DFT results

r²SCAN+rVV10 gives the reaction Cl* + H* → HCl(g) (recombinative desorption) at two neighbouring atoms of a step's edge (Si-Cl and Si-H) on otherwise H-covered Si(001)-2×1 with unrebonded SB steps (4.73 nm² cell) (remark: its electronic state is in doubt) a zero-point energy correction to the reaction energy to the separated products of -0.08 eV.

r²SCAN+rVV10 gives the etch step (*N)SiF3 + H(g) → *N• + SiHF3(g) (H• breaking the last Si-N back bond, from the Si side; once the site has reacted with 2 HF) on amorphous Si3N4 surface with 4.3 F/nm² and 4.3 NH/nm² (at a site with one Si that starts bonded to F at 1.57, F at 1.58, F at 1.58 and N at 1.67 Å, whose 1.67 Å bond breaks, 1.16 nm² cell) (remark: its edge-sharing tetrahedra may be unusually reactive; one patch of a glass that a learned potential made; one site of one small amorphous model; the surface is metastable, as it has a lower form) a ZPVE term in ΔEr (sep. reactants → sep. products) of 0.14 eV.

r²SCAN+rVV10 predicts that the etch step *HfF4 + HCl(g) → *HfF4-Cl + H (on 1 O) (HCl splitting its H-Cl bond) on a-HfO2 with 6.7 F/nm² (site with one Hf atom initially bonded to three O (1.96, 2.03, 2.03 Å) and four F (2.16, 2.18, 2.25, 2.43 Å), 1.19 nm² surface cell) (remark: one patch of a glass that a learned potential made; one site of one small amorphous model; other bonds change too; the product isn't quite the equation's; the surface is metastable, as it has a lower form) has a zero-point energy correction to the reaction energy, from separated reactants to product of 0.17 eV.

r²SCAN+rVV10 predicts that the etch step (*Ge)2(*GeH)SiH + H(g) → (*Ge)2SiH2 + *GeH• (H• breaking the Si-Ge dimer bond, from the Si side) on Si0.5Ge0.5(100)-(2×1), with one H on each dimer atom (starting geometry around one Si atom: Si-H bond of 1.49 Å, Si-Ge bonds of 2.38, 2.39 and 2.44 Å, in a cell of 1.22 nm²) (remark: one random arrangement of the alloy) has a zero-point energy correction to the reaction energy, from separated reactants to product of 0.18 eV.

r²SCAN+rVV10 gives the etch step CCl4(g) → CCl3 (on 2 Zr) + Cl (on 1 Zr), where the CCl3 is held only through its Cl, with no bond from its C to the surface (CCl4 breaking its C-Cl bond) on bare ZrN(100) surface (in-plane supercell area: 1.36 nm2) (remark: a far lower form of the product probably exists; its electronic state is in doubt) a zero-point energy correction to the reaction energy, from separated reactants to product of -0.05 eV.

r²SCAN+rVV10 gives the reaction Pb (adatom) + Si (top layer) → Pb (top layer) + Si (adatom) (an adatom's exchange into the top layer) on clean strained Si(001)-(2×1), ε∥ = −1.5% (2.29 nm² simulation cell) a zero-point vibrational contribution to the energy of reaction of -0.01 eV.

r²SCAN+rVV10 gives the reaction O-H* + Mo(NtBu)2(NMe2)2 → O-Mo(NtBu)2(NMe2)* + HNMe2 (first ligand exchange) on hydroxylated α-Al2O3(0001) surface (15.3 bridging OH nm⁻²) (1.37 nm² simulation cell) (remark: other bonds change too) a change in the reaction energy on including ZPE, for separated reactants going to separated products of 0.00 eV.

r²SCAN+rVV10 gives the etch step HCl(g) → Cl (on 1 Ti) + H (on 1 N) (HCl splitting its H-Cl bond, starting over Ti and N) on bare TiN(100) surface (in-plane supercell area: 1.16 nm2) a zero-point energy correction to the reaction energy, from separated reactants to product of 0.12 eV.

r²SCAN+rVV10 predicts that the etch step *Ti + *OH + HF(g) + HF(g) → *Ti-F + HF(g) + H2O(g) (HF turning OH into H2O, with a second HF as the proton's relay) on hydroxylated TiO2(001) (anatase), 4.7 terminal OH nm⁻² (in-plane supercell area: 1.28 nm2) (remark: other bonds change too) has a zero-point correction to ΔEr, non-interacting reactants to non-interacting products of 0.02 eV.

r²SCAN+rVV10 gives the etch step (*Ge)2GeF2 + F2(g) → (*Ge)GeF3 + *GeF (F2 breaking the Ge-Ge back bond; once the site has reacted with 1 HF) on Ge(100)-(2×1), with one H on each dimer atom (1.28 nm² cell) a ZPE correction to the reaction energy (separated reactants → product) of 0.05 eV.

r²SCAN+rVV10 gives the reaction Si-O + HF → Si-F + H-O of one molecule with one Si-O bond in a-Al2SiO5 (one scissile bond (1.58 Å, chosen for a low TS), attacked Si center bound to 4 O, leaving-group O to 1 Si and 1 Al at 142° to the scissile bond) (remark: a learned potential made the glass; other bonds change too; the attacked bond doesn't fully break) a ZPVE contribution to the reaction energy ΔEr (w.r.t. the gas-phase reactant and guest-free glass) of 0.07 eV.

r²SCAN+rVV10 predicts that the reaction Sb (adatom) + As (top layer) → Sb (top layer) + As (adatom) (an adatom's exchange into the top layer) on clean GaAs (110) (1.35 nm² simulation cell) has a zero-point vibrational contribution to the energy of reaction of 0.00 eV.

r²SCAN+rVV10 predicts that the etch step *ZrBr + HBr(g) → *ZrBr-Br + H (on 1 O) (HBr splitting its H-Br bond; once the site has reacted with 1 HBr) on bare m-ZrO2(-111) surface (in-plane supercell area: 1.33 nm2) (remark: other bonds change too; the product isn't quite the equation's) has a zero-point energy correction to the reaction energy, from separated reactants to product of 0.14 eV.

r²SCAN+rVV10 gives the reaction Ta-N + HF → Ta-F + H-N of one molecule with one Ta-N bond in a-Ta3N5 (single typical site: bond length 2.07 Å, Ta under attack with 5 N neighbors, departing N with 3 Ta neighbors and angles to the bond of 103° and 121°) (remark: a learned potential made the glass; other bonds change too; the molecule splits at another bond first; the attacked bond doesn't fully break) a ZPVE contribution to the reaction energy ΔEr (w.r.t. the gas-phase reactant and guest-free glass) of 0.09 eV.

r²SCAN+rVV10 predicts that the ligand transfer F* + BCl3 → Cl* + BFCl2, which hands Cl to a top Al atom (originally bonded to 6 F; already with 2 Cl in place of as many F) on 6-coordinate surface site on α-AlF3(01-12) (in-plane supercell area: 1.92 nm2) (remark: the product has a lower form) has a zero-point correction to ΔEr, non-interacting reactants to non-interacting products of -0.01 eV.

r²SCAN+rVV10 gives the reaction In-O + H2O → In-OH + H-O of one molecule with one In-O bond in a-In2O3 (for cleavage of one 2.02 Å bond selected for a low transition-state energy, where the attacked In has 6 O neighbors and the departing O has 3 In neighbors, with angles of 98° and 138° to the bond at that O) (remark: a learned potential made the glass; other bonds change too; the attacked bond doesn't fully break) a ZPVE contribution to the reaction energy ΔEr (w.r.t. the gas-phase reactant and guest-free glass) of 0.06 eV.

r²SCAN+rVV10 predicts that the etch step *In + *OH + HBr(g) → *In-Br + H2O(g) (HBr turning OH into H2O, with its Br going to In; once the site has reacted with 1 HBr) on amorphous InGaZnO4 at zero adsorbate coverage (in-plane supercell area: 1.16 nm2) (remark: one patch of a glass that a learned potential made; other bonds change too; the reference surface relaxed to a lower form) has a zero-point correction to ΔEr, non-interacting reactants to non-interacting products of 0.04 eV.

r²SCAN+rVV10 gives the etch step (*O)3Si(CH3) + HF(g) + NH3(g) → (*O)3SiF + CH4(g) + NH3(g) (HF replacing CH3, with NH3 as the proton's relay) on a-SiO2 (4.1 Si-CH3/nm²) (surface Si with pre-reaction bonds to O of 1.61, 1.64 and 1.66 Å and to C of 1.84 Å, of which the 1.84 Å one breaks, lateral cell area 1.45 nm²) (remark: may include the release of crowding strain; one patch of a glass that a learned potential made; one site of one small amorphous model) a ZPVE term in ΔEr (sep. reactants → sep. products) of 0.04 eV.

r²SCAN+rVV10 predicts that the etch step HBr(g) → Br (on 3 Ta) + H (on 3 Ta) (HBr breaking its H-Br bond) on clean Ta(110) (in-plane supercell area: 1.23 nm2) has a zero-point energy correction to the reaction energy, from separated reactants to product of 0.05 eV.

r²SCAN+rVV10 predicts that the etch step ClF3(g) → Cl (on 3 Co) + 3 F (each on 3 Co) (ClF3 breaking its Cl-F bond) on clean Co(0001) (in-plane supercell area: 0.84 nm2) has a zero-point energy correction to the reaction energy, from separated reactants to product of 0.01 eV.

r²SCAN+rVV10 gives the reaction Si-N + H2O → Si-OH + H-N of one molecule with one Si-N bond in a-Hf2Si2O5N2 (at one 1.69 Å bond picked as typical, with the attacked Si bonded to 3 O and 1 N, and the leaving N to 2 Si and 1 Hf at angles of 121° and 139° to the bond) (remark: a learned potential made the glass; other bonds change too; the attacked bond doesn't fully break) a ZPVE contribution to the reaction energy ΔEr (w.r.t. the gas-phase reactant and guest-free glass) of 0.13 eV.

r²SCAN+rVV10 predicts that the reaction Br* + H* → HBr(g) (recombinative desorption) at two neighbouring atoms of a step's edge (Si-Br and Si-H) on stepped (000-1) surface of 4H-SiC (bilayer step height), all other surface sites capped by H (2.62 nm² simulation cell) (remark: a structure isn't fully relaxed; its electronic state is in doubt) has a zero-point energy correction to the reaction energy to the separated products of -0.12 eV.

r²SCAN+rVV10 predicts that the reaction GeH4(g) → GeH3* + H* (dissociative adsorption; GeH3 goes to the Al rest atom and H to the Al adatom) at an adatom and the nearest rest atom (bare Al and bare Al) on clean AlN(0001) surface with aluminum adatoms in a (2×2) arrangement (1.00 nm² simulation cell) (remark: one fragment hasn't reached its own site; other bonds change too; the product isn't quite the equation's) has a zero-point energy correction to the reaction energy from the separated reactants to the product of 0.00 eV.

r²SCAN+rVV10 gives the etch step XeF2(g) → F (on 1 W) + XeF (on 3 W) (XeF2 breaking its Xe-F bond) on bare WC(0001), ending in W (in-plane supercell area: 0.88 nm2) a zero-point energy correction to the reaction energy, from separated reactants to product of 0.00 eV.

r²SCAN+rVV10 gives the reaction Si-O + HF → Si-F + H-O of one molecule with one Si-O bond in a-MgSiO3 (one representative site: d(Si–O) = 1.7 Å, attacked Si neighbors 4 O, leaving O neighbors 2 Si + 1 Mg, ∠Si–O–X = 110°, 111° from this bond) (remark: a learned potential made the glass; other bonds change too; the search may have missed a lower form) a ZPVE contribution to the reaction energy ΔEr (w.r.t. the gas-phase reactant and guest-free glass) of 0.11 eV.

r²SCAN+rVV10 gives the reaction O-H* + SiH2Cl2 → O-SiH2Cl* + HCl (first ligand exchange) on hydroxylated wurtzite ZnO(0001), with 5.6 bridging OH per nm² (1.08 nm² cell) (remark: other bonds change too; the polar slab has an unscreened field) a change in the reaction energy on including ZPE, for separated reactants going to separated products of -0.08 eV.

r²SCAN+rVV10 gives the etch step XeF2(g) → F (on 1 Al) + XeF (on 1 Ni) (XeF2 breaking its Xe-F bond) on bare NiAl(110) (0.92 nm² cell) a zero-point energy correction to the reaction energy, from separated reactants to product of -0.01 eV.

r²SCAN+rVV10 predicts that the reaction La-O + H2O → La-OH + H-O of one molecule with one La-O bond in a-LaAlO3 (one representative site: d(La–O) = 2.67 Å, attacked La neighbors 7 O, leaving O neighbors 1 Al + 3 La, ∠La–O–X = 100°, 102°, 103° from this bond) (remark: a learned potential made the glass; other bonds change too; the molecule falls apart with no barrier; includes a lasting rearrangement of the glass) has a ZPVE contribution to the reaction energy ΔEr (w.r.t. the gas-phase reactant and guest-free glass) of 0.14 eV.

r²SCAN+rVV10 predicts that the reaction Y-O + H2O → Y-OH + H-O of one molecule with one Y-O bond in amorphous Y2O3 (at one 2.18 Å bond picked as typical, with the attacked Y bonded to 6 O, and the leaving O to 5 Y at angles of 85°, 103°, 118° and 150° to the bond) (remark: a learned potential made the glass; other bonds change too; the molecule falls apart with no barrier; the attacked bond doesn't fully break) has a ZPVE contribution to the reaction energy ΔEr (w.r.t. the gas-phase reactant and guest-free glass) of 0.11 eV.

r²SCAN+rVV10 predicts that the etch step *Ga + *AsH2 + HCl(g) → *Ga-Cl + AsH3(g) (HCl turning AsH2 into AsH3; once the site has reacted with 1 HCl) on GaAs(110), with one OH on each top Ga and one H on each top As (in-plane supercell area: 1.35 nm2) (remark: a surface atom is also pulled from its site; the surface is metastable, as it has a lower form) has a zero-point correction to ΔEr, non-interacting reactants to non-interacting products of -0.02 eV.

r²SCAN+rVV10 predicts that the reaction Si-O + HF → Si-F + H-O of one molecule with one Si-O bond in a-Zn2SiO4 (at one 1.64 Å bond of the attacked SiO4 unit, selected for low transition-state energy, the leaving O bound to 1 Si and 2 Zn at 108° and 125° from the bond) (remark: a learned potential made the glass; other bonds change too; includes a lasting rearrangement of the glass) has a ZPVE contribution to the reaction energy ΔEr (w.r.t. the gas-phase reactant and guest-free glass) of 0.12 eV.

r²SCAN+rVV10 predicts that the reaction O-H* + Sn(NMe2)4 → O-Sn(NMe2)3* + HNMe2 (first ligand exchange) on hydroxylated rutile-SnO2(110) carrying 4.7 terminal OH nm⁻² and 4.7 bridging OH nm⁻² (1.29 nm² simulation cell) (remark: other bonds change too; sensitive to the slab's thickness) has a change in the reaction energy on including ZPE, for separated reactants going to separated products of 0.02 eV.